ordered CoTe0.75Se0.25 in Pmm2 was studied in r2SCAN+rVV10, where its density equals 8.23 g/cm³, its energy above the convex hull of competing phases equals 98 meV/atom, its energy of cohesion equals 3.86 eV per atom and its Fermi-level density of states equals 0.55 per eV per atom.

Within DFT (r2SCAN), LiBaNi4As3 in Cmcm (no spin) is found to have a density of 6.99 g/cm³, an energy of cohesion of 4.03 eV per atom and a Fermi-level density of states of 0.50 per eV per atom.